First-principles data

| formula | system | method | remark | result |
|---|---|---|---|---|
| the reaction CH3CH(CH3)CH(CH3)CH3* → CH3CH(CH3)C(CH3)CH3* + H* on Ru(10-11) | - | r²SCAN+rVV10//rev-vdW-DF2 | the same calculation in rev-vdW-DF2 missed its lab check | activation barrier from the adsorbed reactant 0.76 eV; energy of the transition state relative to the gas-phase reactant -0.20 eV |
| Ir(111) (clean surface) | O atom (bonded to Ru, and to Ir of the surface; one of 3 alike) of intact adsorbed RuO4, coverage 0.98 × 10¹⁴ cm⁻² | r²SCAN+rVV10 | at best metastable, as a reacted form is lower | bond length O-Ru 1.91 Å; bond length O-Ir (to the surface) 1.90 Å; height above the adsorbate-free surface's top heavy atom 1.9 Å |